Relaxed structures from a DFT study of these cases:
- C on Si's site with added F near the interface of SiO2 on the polar faces of 4H-SiC
- C on Si's site near the interface of SiO2 on the polar faces of 4H-SiC

They can include metastable forms and reference structures, such as a clean host or a free molecule. Learned potentials proposed many of the starting structures, and made any amorphous part.

A periodic cell (C92FH8O63Si119, charge +3), relaxed in r2SCAN:
283
Lattice="11.0972 0 0 -0.4268 11.089 0 -0.8096 0.6209 25.9901" pbc="T T T"
C 4.072 4.65 0.492
C 4.937 1.653 0.637
C 3.182 7.639 0.608
C 10.863 0.127 0.744
C 7.973 1.055 0.715
C 1.897 2.397 0.747
C 0.984 5.316 0.708
C 6.17 6.878 0.681
C 8.29 9.04 0.683
C 2.327 10.574 0.742
C 10.026 3.065 0.769
C 7.046 3.905 0.758
C 9.198 6.081 0.798
C 0.197 8.303 0.786
C 5.314 9.832 0.769
Si 2.766 5.869 1.139
Si 3.635 2.917 1.209
Si 7.048 10.336 1.231
Si 6.606 2.19 1.314
Si 5.749 5.146 1.261
Si 7.867 7.335 1.32
Si 4.888 8.098 1.298
Si 1.909 8.832 1.313
Si 9.997 9.515 1.344
Si 4.041 11.059 1.333
Si 1.469 0.675 1.352
Si 0.617 3.594 1.358
Si 8.752 4.33 1.361
Si -0.21 6.599 1.409
Si 9.648 1.379 1.466
C 2.765 5.859 3.116
C 1.482 0.683 3.249
C 6.61 2.168 3.216
C 3.631 2.917 3.154
C 8.752 4.371 3.246
C 5.743 5.126 3.18
C 7.894 7.333 3.217
C 4.892 8.086 3.202
C 1.92 8.819 3.219
C 10.02 9.537 3.241
C 7.051 10.327 3.172
C 4.046 11.052 3.229
C 9.618 1.405 3.314
C 0.635 3.626 3.253
C -0.201 6.586 3.275
Si 6.186 0.447 3.815
Si 3.195 1.199 3.823
Si 5.323 3.401 3.809
Si 2.355 4.146 3.801
Si 7.455 5.606 3.819
Si 4.462 6.353 3.788
Si 1.515 7.087 3.828
Si 6.609 8.585 3.789
Si 3.619 9.321 3.827
Si 0.226 1.913 3.896
Si 8.314 2.648 3.858
Si 10.461 4.859 3.866
Si 9.605 7.82 3.851
Si 0.638 10.041 3.855
Si 8.748 10.767 3.858
C 6.185 0.434 5.731
C 5.327 3.391 5.729
C 2.361 4.151 5.739
C 7.461 5.609 5.727
C 4.47 6.352 5.723
C 1.515 7.092 5.746
C 9.615 7.826 5.747
C 6.611 8.579 5.716
C 3.193 1.198 5.75
C 0.22 1.916 5.788
C 8.313 2.646 5.756
C 10.46 4.867 5.761
C 3.623 9.319 5.752
C 0.646 10.045 5.774
C 8.754 10.774 5.76
Si 6.603 2.156 6.345
Si 8.747 4.375 6.346
Si 5.751 5.114 6.319
Si -0.194 6.594 6.349
Si 7.904 7.34 6.302
Si 4.899 8.073 6.297
Si 7.048 10.302 6.31
Si 4.043 11.055 6.318
Si 1.494 0.687 6.387
Si 9.599 1.419 6.361
Si 3.627 2.917 6.369
Si 0.656 3.649 6.367
Si 2.777 5.868 6.381
Si 1.924 8.809 6.382
Si 10.036 9.546 6.371
C 6.593 2.138 8.25
C 8.747 4.371 8.242
C 5.745 5.113 8.227
C -0.186 6.602 8.243
C 7.915 7.352 8.191
C 1.498 0.69 8.297
C 9.594 1.412 8.25
C 3.629 2.908 8.289
C 0.662 3.652 8.261
C 2.785 5.882 8.317
C 4.921 8.071 8.299
C 1.935 8.811 8.312
C 10.03 9.556 8.275
C 7.048 10.308 8.263
C 4.041 11.047 8.286
Si 5.337 9.816 8.551
Si 6.248 6.818 8.747
Si 10.058 3.127 8.845
Si 7.017 3.862 8.823
Si 9.199 6.119 8.802
Si 7.897 0.958 8.894
Si 4.897 1.689 8.93
Si 1.92 2.426 8.924
Si 4.044 4.631 8.92
Si 1.068 5.367 8.917
Si 0.208 8.317 8.901
Si 8.323 9.058 8.861
Si 2.332 10.54 8.915
Si -0.65 11.289 8.898
Si 3.211 7.598 8.98
C 10.055 3.114 10.716
C 7.001 3.811 10.682
C 9.189 6.122 10.661
C 6.321 6.666 10.661
C 7.893 0.944 10.819
C 1.903 2.438 10.843
C 4.038 4.645 10.839
C 1.048 5.362 10.834
C 0.174 8.321 10.803
C 8.249 9.063 10.769
C 2.344 10.543 10.819
C -0.67 11.294 10.801
C 4.874 1.686 10.88
F 5.421 10.177 10.873
C 3.158 7.613 10.995
Si 8.737 4.358 11.114
C 5.416 7.456 11.226
Si 1.449 0.72 11.438
Si 5.783 4.988 11.412
Si -0.25 6.577 11.422
Si 7.982 7.31 11.387
Si 10.008 9.576 11.413
Si 9.602 1.462 11.475
Si 6.613 2.169 11.48
Si 3.573 2.947 11.535
Si 0.592 3.646 11.481
Si 2.728 5.838 11.521
Si 1.837 8.852 11.493
Si 7.153 10.366 11.492
Si 3.866 11.186 11.595
C 4.429 7.877 11.922
C 8.707 4.36 12.838
C 7.841 7.292 13.248
C 1.436 0.707 13.288
C 5.781 5.114 13.275
C -0.333 6.562 13.317
C 9.959 9.586 13.276
C 6.948 10.296 13.303
C 6.592 2.202 13.402
C 0.525 3.649 13.428
C 2.723 5.866 13.41
C 4.733 8.079 13.449
C 1.801 8.839 13.352
C 3.978 11.014 13.428
C 9.547 1.471 13.453
C 3.548 2.952 13.495
Si 7.601 5.454 13.815
Si 8.327 2.909 13.916
Si 10.158 4.818 13.88
Si 9.539 7.841 13.866
Si 6.575 8.536 13.927
Si 0.547 10.087 13.938
Si 6.13 0.471 14.004
Si 3.103 1.196 14.014
Si 0.188 1.905 14.034
Si 5.317 3.44 14.006
Si 4.479 6.288 13.983
Si 1.361 7.096 13.953
Si 8.684 10.799 13.96
Si 2.189 4.213 14.104
Si 3.444 9.269 14.132
C 8.681 4.443 15.17
H 1.193 7.171 15.397
O 9.43 7.958 15.482
O 6.879 8.564 15.546
O 6.024 0.429 15.601
O 2.919 1.024 15.626
O 5.5 3.657 15.619
O 4.781 6.177 15.583
O 0.581 10.261 15.571
O 8.62 10.518 15.568
O 0.416 1.712 15.678
O 1.924 4.497 15.701
O 3.252 9 15.725
Si 8.367 9.006 16.151
Si 1.482 0.577 16.285
H 8.653 4.486 16.256
Si 5.16 4.932 16.58
Si 2.348 5.147 17.15
O 2.395 6.765 17.101
Si 6.197 0.737 17.186
H 10.424 1.918 17.196
Si 3.024 8.262 17.192
O 7.429 1.769 17.312
O 3.833 4.577 17.414
O 6.243 5.313 17.695
O 8.64 8.951 17.704
O 4.857 1.444 17.764
O 4.502 8.172 17.81
O 1.627 0.443 17.867
O 6.05 10.377 17.863
O 9.986 1.547 17.97
O 2.037 9.124 18.124
Si 8.569 2.165 18.404
O 1.457 4.591 18.366
O 8.68 3.79 18.503
O 8.904 6.493 18.703
Si 5.532 9.062 18.678
Si 8.332 7.987 18.974
Si 1.432 10.354 19
O 6.72 8.056 19.097
Si 4.53 2.217 19.166
O 2.969 2.613 19.27
Si 5.866 5.042 19.304
O 5.477 3.481 19.397
Si 8.684 5.083 19.493
Si 1.86 3.7 19.687
O -0.002 10.055 19.651
O 8.114 1.455 19.78
H 4.804 5.922 19.779
O 4.781 9.573 19.99
O 0.512 2.983 20.223
O 7.217 5.226 20.169
O 2.451 10.696 20.224
O 4.933 1.173 20.319
O 9.006 8.612 20.282
O 9.806 4.878 20.624
Si 4.011 10.782 20.711
Si 10.047 9.716 20.834
O 2.425 4.651 20.895
Si 8.633 1.188 21.287
Si -0.535 3.614 21.306
O 9.214 11.008 21.332
O 9.48 2.504 21.727
O 1.054 6.722 21.744
O -0.245 9.05 22.069
O 7.32 0.951 22.218
Si 1.637 5.268 22.18
O 4.496 10.672 22.25
O 0.388 4.246 22.504
Si 0.195 7.663 22.742
Si 5.609 11.529 23.078
O 9.97 6.817 23.19
O 2.521 5.537 23.512
O 5.221 1.577 23.853
O 1.142 7.946 24.036
O 8.834 4.483 24.091
O 4.111 3.719 24.211
O 9.786 2.053 24.302
O 5.09 6.001 24.301
O 3.948 8.197 24.253
O 6.697 8.252 24.263
O 2.411 10.139 24.326
O 8.716 10.392 24.317
O 6.159 10.658 24.314
O 0.008 11.238 24.318
O 2.611 1.612 24.361
Si 9.602 5.895 24.453
Si 3.683 5.196 24.584
Si 4.068 2.226 24.737
Si 2.451 8.579 24.737
Si 5.334 7.527 24.792
Si 7.328 9.679 24.812
Si 1.507 11.334 24.88
Si 9.643 11.641 24.859
Si 8.812 3.139 25.021
O 7.464 2.151 25.313
O -0.082 5.671 25.274
O 8.574 6.791 25.347
H 1.006 3.03 25.641
H 6.267 4.517 25.652
H -0.629 8.874 25.68
H 4.468 10.464 25.666

A periodic cell (C92FH8O63Si119, charge +3), relaxed in r2SCAN:
283
Lattice="11.0972 0 0 -0.4268 11.089 0 -0.8096 0.6209 25.9901" pbc="T T T"
C 4.076 4.652 0.495
C 4.941 1.655 0.64
C 3.187 7.641 0.61
C 10.868 0.129 0.745
C 7.978 1.057 0.717
C 1.902 2.399 0.749
C 0.989 5.318 0.711
C 6.174 6.88 0.684
C 8.295 9.042 0.685
C 2.332 10.576 0.745
C 10.031 3.067 0.77
C 7.05 3.907 0.761
C 9.202 6.083 0.801
C 0.203 8.305 0.788
C 5.318 9.834 0.772
Si 2.771 5.871 1.143
Si 3.64 2.919 1.213
Si 7.052 10.338 1.235
Si 6.61 2.192 1.317
Si 5.753 5.148 1.265
Si 7.871 7.337 1.322
Si 4.893 8.1 1.302
Si 1.915 8.834 1.317
Si 10.002 9.516 1.346
Si 4.046 11.061 1.337
Si 1.475 0.677 1.354
Si 0.622 3.596 1.36
Si 8.757 4.332 1.363
Si -0.205 6.601 1.412
Si 9.652 1.382 1.468
C 2.771 5.862 3.12
C 6.614 2.17 3.219
C 3.636 2.918 3.158
C 8.757 4.373 3.248
C 5.748 5.129 3.184
C 7.899 7.335 3.22
C 4.898 8.089 3.205
C 1.926 8.821 3.223
C 10.026 9.539 3.242
C 7.056 10.329 3.175
C 4.052 11.053 3.232
C 1.488 0.686 3.251
C 9.624 1.408 3.315
C 0.641 3.628 3.254
C -0.196 6.588 3.277
Si 6.191 0.448 3.821
Si 3.202 1.199 3.829
Si 5.328 3.403 3.812
Si 2.36 4.148 3.804
Si 7.46 5.608 3.82
Si 4.468 6.358 3.795
Si 1.52 7.09 3.831
Si 6.614 8.587 3.795
Si 3.626 9.323 3.834
Si 0.232 1.915 3.896
Si 8.319 2.65 3.859
Si 10.466 4.861 3.867
Si 9.61 7.822 3.852
Si 0.644 10.043 3.856
Si 8.754 10.77 3.859
C 6.192 0.435 5.735
C 5.332 3.394 5.732
C 2.367 4.154 5.742
C 7.466 5.61 5.729
C 4.477 6.361 5.731
C 1.521 7.094 5.75
C 9.62 7.828 5.748
C 6.617 8.582 5.72
C 3.203 1.196 5.756
C 0.227 1.919 5.787
C 8.318 2.648 5.757
C 10.465 4.868 5.763
C 3.63 9.321 5.759
C 0.654 10.047 5.774
C 8.761 10.776 5.756
Si 6.607 2.156 6.344
Si 8.751 4.376 6.345
Si 5.755 5.119 6.321
Si -0.189 6.596 6.349
Si 7.907 7.342 6.301
Si 4.909 8.083 6.321
Si 7.056 10.303 6.32
Si 4.054 11.052 6.338
Si 1.502 0.689 6.385
Si 9.606 1.419 6.356
Si 3.632 2.917 6.369
Si 0.662 3.651 6.366
Si 2.785 5.873 6.383
Si 1.932 8.812 6.383
Si 10.043 9.549 6.366
C 9.603 1.415 8.246
C 8.749 4.371 8.243
C 5.749 5.117 8.231
C -0.183 6.603 8.244
C 7.92 7.351 8.192
C 7.064 10.31 8.246
C 1.503 0.693 8.297
C 6.595 2.139 8.251
C 3.632 2.909 8.292
C 0.666 3.655 8.262
C 2.791 5.887 8.321
C 4.933 8.088 8.314
C 1.941 8.814 8.315
C 10.042 9.557 8.271
C 4.055 11.04 8.297
Si 6.247 6.825 8.748
Si 5.367 9.83 8.674
Si 10.061 3.129 8.842
Si 7.018 3.861 8.823
Si 9.202 6.118 8.8
Si 8.335 9.06 8.848
Si 7.906 0.956 8.88
Si 4.897 1.682 8.924
Si 1.922 2.429 8.922
Si 4.048 4.633 8.919
Si 1.072 5.37 8.916
Si 0.216 8.318 8.899
Si 2.339 10.545 8.911
Si -0.646 11.289 8.891
Si 3.223 7.604 8.982
F 5.56 10.048 10.583
C 10.053 3.113 10.715
C 6.996 3.804 10.683
C 9.188 6.115 10.66
C 6.32 6.668 10.668
C 7.892 0.941 10.809
C 1.898 2.438 10.845
C 4.038 4.643 10.842
C 1.047 5.362 10.835
C 0.177 8.315 10.802
C 8.278 9.052 10.759
C 2.313 10.541 10.82
C -0.68 11.292 10.798
C 4.873 1.67 10.883
C 3.157 7.617 10.998
Si 8.733 4.354 11.112
C 5.413 7.447 11.239
Si 1.422 0.728 11.44
Si 5.783 4.985 11.415
Si -0.253 6.573 11.421
Si 7.986 7.307 11.382
Si 10.014 9.568 11.406
Si 7.171 10.348 11.447
Si 9.594 1.462 11.469
Si 6.611 2.159 11.479
Si 3.563 2.953 11.54
Si 0.586 3.648 11.481
Si 2.725 5.841 11.522
Si 1.83 8.845 11.497
Si 3.758 11.245 11.639
C 4.426 7.887 11.925
C 8.7 4.358 12.836
C 7.834 7.29 13.244
C 1.422 0.709 13.292
C 5.774 5.113 13.277
C -0.341 6.561 13.318
C 9.951 9.584 13.271
C 6.921 10.286 13.262
C 9.535 1.469 13.446
C 6.584 2.2 13.4
C 0.516 3.648 13.43
C 2.715 5.866 13.412
C 1.79 8.838 13.357
C 3.958 11.013 13.442
C 3.54 2.954 13.501
C 4.722 8.078 13.454
Si 7.595 5.453 13.814
Si 8.318 2.908 13.914
Si 10.149 4.817 13.88
Si 9.53 7.84 13.863
Si 6.562 8.532 13.915
Si 0.533 10.086 13.941
Si 8.668 10.795 13.938
Si 6.123 0.467 13.992
Si 3.08 1.207 14.03
Si 0.172 1.906 14.036
Si 5.312 3.44 14.008
Si 4.471 6.287 13.986
Si 1.351 7.094 13.956
Si 2.179 4.216 14.107
Si 3.429 9.261 14.14
C 8.673 4.44 15.169
H 1.185 7.167 15.4
O 9.419 7.96 15.479
O 6.864 8.564 15.534
O 8.592 10.516 15.546
O 6.028 0.417 15.59
O 2.901 1.03 15.638
O 5.494 3.654 15.621
O 4.771 6.174 15.585
O 0.567 10.262 15.574
O 0.401 1.713 15.679
O 1.914 4.496 15.704
O 3.238 8.997 15.732
Si 8.35 9.006 16.142
Si 1.463 0.577 16.292
H 8.645 4.484 16.255
Si 5.153 4.93 16.581
O 2.383 6.762 17.109
Si 6.191 0.731 17.178
H 10.415 1.928 17.194
Si 2.34 5.143 17.154
Si 3.014 8.257 17.2
O 7.422 1.763 17.31
O 3.826 4.573 17.415
O 4.85 1.443 17.749
O 6.237 5.313 17.694
O 8.624 8.954 17.695
O 4.493 8.165 17.812
O 1.615 0.442 17.873
O 6.035 10.372 17.86
O 9.978 1.545 17.962
O 2.03 9.124 18.129
Si 8.562 2.164 18.401
O 1.452 4.582 18.369
O 8.676 3.789 18.494
O 8.899 6.494 18.698
Si 5.522 9.057 18.679
Si 8.326 7.988 18.968
Si 1.426 10.354 19.006
O 6.714 8.052 19.094
Si 4.529 2.211 19.156
O 2.97 2.608 19.272
Si 5.865 5.036 19.303
O 5.479 3.474 19.387
Si 8.683 5.082 19.487
Si 1.859 3.694 19.691
O -0.007 10.055 19.655
O 8.113 1.458 19.78
H 4.802 5.913 19.783
O 4.773 9.562 19.994
O 0.513 2.976 20.228
O 7.218 5.22 20.165
O 2.448 10.699 20.227
O 4.94 1.163 20.301
O 9 8.615 20.275
O 9.808 4.875 20.614
Si 4.01 10.78 20.71
Si 10.04 9.716 20.837
O 2.424 4.649 20.896
Si 8.63 1.19 21.288
Si -0.536 3.613 21.306
O 9.209 11.008 21.333
O 9.477 2.506 21.727
O 1.058 6.723 21.744
O -0.252 9.047 22.07
O 7.317 0.955 22.217
Si 1.637 5.268 22.182
O 4.495 10.678 22.249
O 0.386 4.249 22.503
Si 0.197 7.663 22.744
Si 5.608 11.531 23.08
O 9.974 6.815 23.191
O 2.522 5.535 23.514
O 5.222 1.577 23.857
O 1.147 7.95 24.035
O 8.839 4.484 24.093
O 4.114 3.72 24.213
O 9.791 2.054 24.303
O 5.092 6.003 24.302
O 3.952 8.2 24.254
O 6.701 8.252 24.265
O 2.415 10.142 24.328
O 8.719 10.395 24.318
O 6.162 10.657 24.312
O 0.012 11.238 24.32
O 2.614 1.614 24.364
Si 9.607 5.896 24.455
Si 3.686 5.197 24.587
Si 4.07 2.228 24.741
Si 2.456 8.581 24.74
Si 5.337 7.528 24.795
Si 7.332 9.681 24.814
Si 1.51 11.336 24.883
Si 9.647 11.643 24.861
Si 8.816 3.14 25.023
O 7.468 2.153 25.314
O -0.076 5.674 25.276
O 8.578 6.792 25.349
H 1.012 3.032 25.643
H 6.27 4.519 25.655
H -0.621 8.875 25.682
H 4.472 10.466 25.668

A periodic cell (C92FH8O63Si119, charge +1, net moment 2 μB), relaxed in r2SCAN:
283
Lattice="11.0972 0 0 -0.4268 11.089 0 -0.8096 0.6209 25.9901" pbc="T T T"
C 4.081 4.647 0.495
C 4.946 1.65 0.642
C 3.192 7.635 0.609
C 10.875 0.122 0.744
C 7.985 1.051 0.715
C 1.908 2.393 0.749
C 0.996 5.311 0.712
C 6.18 6.874 0.681
C 8.3 9.036 0.681
C 2.339 10.57 0.746
C 10.04 3.062 0.767
C 7.057 3.901 0.756
C 9.209 6.077 0.799
C 0.209 8.298 0.785
C 5.325 9.829 0.769
Si 3.644 2.913 1.223
Si 2.777 5.865 1.153
Si 7.059 10.332 1.244
Si 6.619 2.186 1.321
Si 5.761 5.141 1.27
Si 7.878 7.331 1.326
Si 4.899 8.095 1.309
Si 1.92 8.828 1.325
Si 10.01 9.509 1.35
Si 4.053 11.054 1.344
Si 1.482 0.671 1.362
Si 0.63 3.59 1.368
Si 8.763 4.327 1.367
Si -0.198 6.595 1.416
Si 9.659 1.377 1.471
C 2.778 5.856 3.117
C 1.497 0.679 3.25
C 6.622 2.162 3.213
C 3.642 2.912 3.156
C 8.765 4.366 3.244
C 5.755 5.121 3.178
C 7.907 7.328 3.213
C 4.905 8.082 3.2
C 1.935 8.815 3.22
C 10.036 9.531 3.235
C 7.065 10.323 3.171
C 4.059 11.047 3.229
C 9.634 1.403 3.309
C 0.649 3.622 3.253
C -0.187 6.582 3.274
Si 6.199 0.441 3.829
Si 3.211 1.192 3.841
Si 5.336 3.395 3.818
Si 2.369 4.143 3.815
Si 7.468 5.602 3.826
Si 4.476 6.351 3.803
Si 1.529 7.084 3.84
Si 6.622 8.579 3.803
Si 3.635 9.316 3.847
Si 0.241 1.909 3.904
Si 8.327 2.643 3.865
Si 10.474 4.856 3.874
Si 9.617 7.816 3.859
Si 0.654 10.036 3.865
Si 8.766 10.764 3.86
C 6.201 0.427 5.729
C 5.338 3.384 5.721
C 2.375 4.148 5.742
C 7.473 5.603 5.721
C 4.485 6.352 5.719
C 1.53 7.09 5.747
C 9.629 7.822 5.742
C 6.626 8.573 5.709
C 8.779 10.771 5.74
C 3.213 1.188 5.757
C 0.237 1.913 5.786
C 8.325 2.64 5.753
C 10.473 4.863 5.76
C 3.641 9.313 5.757
C 0.666 10.04 5.772
Si 5.761 5.108 6.327
Si 7.914 7.334 6.314
Si 4.918 8.07 6.338
Si 7.076 10.296 6.315
Si 1.512 0.682 6.4
Si 9.615 1.412 6.362
Si 6.612 2.148 6.353
Si 3.642 2.91 6.382
Si 0.67 3.647 6.376
Si 8.757 4.37 6.352
Si 2.796 5.87 6.395
Si -0.18 6.592 6.358
Si 1.946 8.806 6.402
Si 10.054 9.543 6.374
Si 4.065 11.043 6.362
C 9.61 1.41 8.241
C 6.6 2.132 8.244
C 8.756 4.366 8.236
C 5.753 5.103 8.206
C -0.172 6.6 8.239
C 7.925 7.339 8.184
C 7.091 10.303 8.199
C 1.513 0.687 8.298
C 3.638 2.902 8.291
C 0.672 3.651 8.261
C 2.801 5.887 8.318
C 4.943 8.074 8.282
C 1.955 8.809 8.319
C 10.055 9.551 8.265
C 4.072 11.027 8.301
Si 5.4 9.808 8.67
Si 10.065 3.125 8.845
Si 7.017 3.859 8.823
Si 9.21 6.116 8.807
Si 6.245 6.807 8.788
Si 7.907 0.942 8.874
Si 1.929 2.423 8.932
Si 4.058 4.631 8.926
Si 1.085 5.369 8.922
Si 0.231 8.314 8.909
Si 8.346 9.048 8.85
Si 2.35 10.538 8.947
Si -0.639 11.284 8.902
Si 4.902 1.673 8.951
Si 3.249 7.607 9.014
F 5.713 9.885 10.381
C 6.348 6.694 10.643
C 10.049 3.107 10.711
C 6.993 3.816 10.677
C 9.222 6.106 10.656
C 7.871 0.924 10.795
C 1.898 2.44 10.844
C 4.04 4.659 10.836
C 1.061 5.36 10.833
C 0.186 8.313 10.804
C 8.306 9.039 10.755
C 2.276 10.558 10.84
C -0.688 11.296 10.799
C 4.856 1.69 10.887
C 3.18 7.636 11.013
Si 8.733 4.358 11.102
Si 1.432 0.72 11.443
Si 5.789 5.048 11.389
Si -0.241 6.572 11.413
Si 7.965 7.274 11.363
C 5.6 7.578 11.419
Si 10.015 9.563 11.399
Si 7.158 10.312 11.43
Si 9.576 1.449 11.454
Si 6.589 2.159 11.459
Si 3.578 2.947 11.526
Si 0.59 3.646 11.473
Si 2.744 5.863 11.512
Si 1.844 8.851 11.498
Si 3.844 11.146 11.654
C 4.444 7.902 11.924
C 8.693 4.358 12.827
C 7.844 7.282 13.247
C 1.402 0.72 13.301
C 5.766 5.13 13.272
C -0.34 6.56 13.314
C 9.94 9.585 13.268
C 6.899 10.28 13.25
C 9.512 1.466 13.428
C 6.567 2.199 13.389
C 0.506 3.647 13.427
C 2.705 5.871 13.404
C 1.774 8.851 13.367
C 3.53 2.969 13.488
C 4.665 8.103 13.483
C 3.907 11.053 13.537
Si 7.588 5.459 13.798
Si 8.3 2.904 13.891
Si 10.142 4.818 13.867
Si 1.35 7.103 13.945
Si 9.523 7.837 13.852
Si 6.529 8.514 13.874
Si 0.521 10.097 13.937
Si 8.641 10.789 13.915
Si 6.09 0.46 13.986
Si 3.068 1.226 14.038
Si 0.144 1.904 14.022
Si 5.299 3.451 13.98
Si 4.457 6.313 13.974
Si 2.177 4.22 14.084
Si 3.409 9.294 14.164
C 8.665 4.432 15.155
H 1.187 7.158 15.392
O 9.421 7.965 15.476
O 6.852 8.562 15.513
O 8.581 10.519 15.534
O 6.077 0.426 15.599
O 5.482 3.65 15.608
O 4.737 6.169 15.588
O 0.562 10.277 15.578
O 2.834 1.141 15.663
O 0.315 1.704 15.684
O 1.918 4.498 15.696
O 3.192 9.034 15.77
Si 8.331 9.004 16.107
H 8.638 4.473 16.241
Si 1.424 0.606 16.283
Si 5.138 4.924 16.558
H 10.335 1.823 17.111
Si 2.339 5.144 17.136
O 2.372 6.763 17.133
Si 6.185 0.746 17.172
Si 2.988 8.266 17.203
O 7.403 1.79 17.343
O 3.823 4.571 17.425
O 4.839 1.461 17.74
O 6.226 5.303 17.681
O 8.595 8.961 17.673
O 4.468 8.178 17.828
O 1.588 0.445 17.871
O 6.012 10.398 17.891
O 9.968 1.56 17.967
O 2.007 9.111 18.168
Si 8.558 2.179 18.408
O 1.448 4.585 18.36
O 8.673 3.803 18.519
O 8.888 6.513 18.712
Si 5.501 9.069 18.681
Si 8.306 8.01 18.95
Si 1.411 10.368 19
Si 4.518 2.22 19.145
O 6.696 8.065 19.099
O 2.956 2.605 19.284
Si 5.845 5.046 19.282
O 5.457 3.486 19.407
Si 8.663 5.101 19.495
Si 1.849 3.703 19.678
O -0.016 10.079 19.673
O 8.121 1.476 19.797
H 4.786 5.929 19.761
O 4.76 9.56 20.012
O 0.497 3 20.227
O 7.192 5.238 20.16
O 2.436 10.721 20.224
O 4.939 1.169 20.288
O 8.978 8.643 20.26
O 9.781 4.897 20.636
Si 3.999 10.792 20.703
Si 10.025 9.726 20.837
O 2.418 4.654 20.891
Si 8.631 1.205 21.3
Si -0.547 3.634 21.308
O 9.203 11.018 21.357
O 9.479 2.52 21.743
O 1.059 6.731 21.742
O -0.274 9.041 22.069
O 7.313 0.972 22.225
Si 1.64 5.275 22.177
O 4.481 10.704 22.248
O 0.384 4.263 22.503
Si 0.194 7.665 22.744
Si 5.605 11.538 23.082
O 9.977 6.809 23.192
O 2.527 5.539 23.509
O 5.23 1.582 23.873
O 1.148 7.955 24.03
O 8.851 4.474 24.089
O 4.101 3.716 24.208
O 9.806 2.048 24.304
O 5.092 5.997 24.298
O 3.954 8.191 24.251
O 6.702 8.248 24.262
O 2.42 10.135 24.328
O 8.719 10.395 24.316
O 6.162 10.647 24.297
O 0.018 11.227 24.32
O 2.619 1.604 24.363
Si 9.614 5.887 24.459
Si 3.684 5.194 24.592
Si 2.459 8.575 24.745
Si 4.069 2.227 24.752
Si 5.34 7.522 24.798
Si 7.332 9.678 24.815
Si 1.515 11.328 24.89
Si 9.654 11.636 24.867
Si 8.829 3.133 25.027
O 7.483 2.143 25.309
O -0.067 5.674 25.273
O 8.579 6.779 25.344
H 1.017 3.025 25.644
H 6.279 4.513 25.651
H -0.612 8.868 25.679
H 4.479 10.462 25.666
